According to r2SCAN, a random alloy of LaCu0.25Rh0.75Ge2 (space group Cmcm) has an E_form of -0.87 eV per atom.